crystal, system, theory, remark, log10 of the forward rate constant from the adsorbed state (s⁻¹) at 250 °C
"methylated amorphous SiO2 (a model of SiOCH), with 2.8 Si-CH3 and 1.4 OH per nm², carrying the product of O-H* + Ru(dmbd)(CO)3 → O-Ru(CO)3(dmbd·H)*", "reaction Ru(CO)3(dmbd·H)* + H2 → Ru(CO)2(dmbd·H)(H2)* + CO, 1.45 nm² cell, gas at 10 Pa", transition-state theory on rev-vdW-DF2//r2SCAN+rVV10, not checked against measurements; one patch of a glass that a learned potential made; the ligand could probably leave far faster unaided; the saddle may be that of another motion; the slab may have a lower form; with estimated vibrations, -2.5